DFT results

1. Ag2SrTe2 [C2/c], (110) surface, 9.7 Å slab: HISS computed direct band gap 2.072 eV